{"compound": "Cs₂RbGaF₆", "space_group": "Fm3̄m", "method": "r²SCAN shifted to the HSE06 gap", "n_∞": 1.49, "ε_∞": 2.21, "refractive index at 589 nm": 1.50, "Abbe value": 93, "energy at which direct absorption first reaches 1 per micrometre [eV]": 8.81, "calculated absorption onset relative to the band gap [eV]": 0.31}
{"compound": "BaZnSiS₄", "space_group": "Fdd2", "method": "r²SCAN+rVV10 shifted to the HSE06 gap", "n_∞": 2.15, "ε_∞": 4.61, "refractive index at 589 nm": 2.21, "birefringence Δn at long wavelengths": 0.082, "589 nm birefringence": 0.095, "Abbe value": 24}
{"compound": "BePH", "space_group": "C2/m", "method": "r²SCAN+rVV10 shifted to the HSE06 gap", "n_∞": 2.47, "ε_∞": 6.12, "refractive index at 589 nm": 2.69, "birefringence Δn at long wavelengths": 0.219, "589 nm birefringence": 0.373, "energy at which direct absorption first reaches 1 per micrometre [eV]": 2.34}
{"compound": "NaCuPO₄", "space_group": "P2₁2₁2₁", "method": "r²SCAN shifted to the HSE06 gap", "n_∞": 1.67, "ε_∞": 2.80, "refractive index at 589 nm": 1.71, "birefringence Δn at long wavelengths": 0.046, "589 nm birefringence": 0.053, "Abbe value": 28}
{"compound": "Sr₄LaMn₅O₁₅", "space_group": "C2/m", "method": "r²SCAN+U shifted to the HSE06 gap", "n_∞": 4.09, "ε_∞": 16.7, "birefringence Δn at long wavelengths": 3.346, "589 nm birefringence": 2.986, "energy at which direct absorption first reaches 1 per micrometre [eV]": 0.98, "calculated absorption onset relative to the band gap [eV]": 0.19}
{"compound": "SrLaAuS₃", "space_group": "Cmcm", "method": "r²SCAN shifted to the HSE06 gap", "n_∞": 2.52, "ε_∞": 6.34, "refractive index at 589 nm": 2.71, "birefringence Δn at long wavelengths": 0.059, "589 nm birefringence": 0.078, "energy at which direct absorption first reaches 1 per micrometre [eV]": 2.59}
{"compound": "Na₂LiI₃", "space_group": "Immm", "method": "r²SCAN+rVV10 shifted to the HSE06 gap", "n_∞": 1.90, "ε_∞": 3.61, "refractive index at 589 nm": 1.95, "birefringence Δn at long wavelengths": 0.001, "589 nm birefringence": 0.002, "Abbe value": 25}
{"compound": "SOBr₂", "space_group": "Pca2₁", "method": "r²SCAN+rVV10 shifted to the HSE06 gap", "n_∞": 2.03, "ε_∞": 4.13, "refractive index at 589 nm": 2.13, "birefringence Δn at long wavelengths": 0.316, "589 nm birefringence": 0.378, "Abbe value": 14}